First-principles data

Si-O hydrolysis of Si(NHSiH3)2(OH)-OSiH3 (SiON cluster model) by H2O(l), extra explicit H2O: 3, medium: pure water, mechanism: associative / ωB97M-V/C-PCM//B3LYP-D4 (remark: this method missed its lab check) / Gibbs energy of the reactant complex relative to the separated reactants (25 °C) 16.8 kJ/mol / Gibbs energy of the intermediate relative to the separated reactants (adduct, 25 °C) 94.7 kJ/mol / Gibbs energy of the product complex relative to the separated reactants (25 °C) 30.5 kJ/mol
low-density amorphous InGaZnO4 (5.24 g/cm³), Zn atom (neighbours O at 1.91, 2.00 and 2.14 Å; H at 1.81 Å; nearest metal Ga at 2.83 Å; 1.81 Å from the defect) at an O vacancy holding one H (charge +1; as H on metal; the missing O was bonded to 1 In, 1 Ga and 1 Zn; nearest metals Zn at 1.9 Å, In at 2.2 Å, Zn at 2.7 Å, Ga at 2.9 Å and In at 3.2 Å) / r²SCAN (remark: such values missed their lab check; a learned potential made the glass) / quadrupole coupling C_Q of ⁶⁷Zn -21.9 MHz / field-gradient asymmetry η 0.74
gaseous PtOCl2, name: dichlorooxoplatinum / ωB97M-V//ωB97X-D3(BJ) (remark: not checked against measurements; a ground state's spin is unsure; spin-contaminated; lacks the spin-orbit correction) / vertical ionization energy 10.65 eV
cubic ZrCu4Ag [F-43m], structure optimized with r2SCAN / HSE06 + Boltzmann transport with a constant relaxation time (remark: the same calculation in r2SCAN missed its lab check on Hall coefficients for a constant mean free path; the mean Hall coefficient's sign depends on the scattering that is assumed) / ordinary weak-field Hall coefficient at 295 K (negative if electron-like) -1.51 ×10⁻¹⁰ m³/C
sinoite (disilicon dinitride oxide), complex formed by substitutional B on the Si site and a H interstitial, charge -1, spin 1/2, about C1 symmetry, nucleus: N with 3 Si at 1.72 Å, 2.63 Å from the atom with the most spin / r2SCAN on HSE06 geometries (remark: this charge is never the stable one) / quadrupole coupling eQVzz/h of ¹⁴N -2.17 MHz / net spin on the atom (in its Voronoi cell) 0.029 electrons
Si(111), with one F on each top Si atom, etch step (*Si)3Si• + CCl4(g) → (*Si)3SiCl + CCl3(g) (the dangling bond taking Cl from CCl4), 1.15 nm² cell / HSE06-D3(BJ)//r2SCAN+rVV10 with a CCSD(T) cluster correction (remark: this method missed its lab check on barriers; no saddle was found; semilocal DFT tends to lower or remove radicals' barriers; the barrier from the intact adsorbed state is unknown) / overall barrier (largest rise from any state to a later one, desorption included) 0.28 eV
a free-standing (010) film of 4 cation layers cut from polar orthorhombic (Pca21) Hf0.5Zr0.5O2, polar axis c, Hf and Zr in alternate planes, in-plane lattice relaxed, with areas as cut, bare / r2SCAN+rVV10 (remark: not checked against measurements) / polar displacement in the film's middle as a share of the bulk's (along the bulk's direction) 112 % / polar displacement of the cations relative to the anions in the film's middle (in-plane magnitude) 0.323 Å / polar displacement of the cations relative to the anions in the film's middle (out-of-plane magnitude) 0.000 Å
bare Mo(110), reaction MoOCl4 → MoOCl3* + Cl* at a full inhibitor layer of acetic acid (bound by AcOH → C2H3O* + O* + ½ H2; 3.9 per nm²), 1.54 nm² cell, gas at 10 Pa / transition-state theory on optB88-vdW//r2SCAN+rVV10 (remark: not checked against measurements; from a constrained structure, not a true saddle; with estimated vibrations) / log10 of the rate constant of the reaction from the adsorbed state in s⁻¹ (400 °C) 12.9 / log10 of the reaction probability per collision (400 °C) 0.0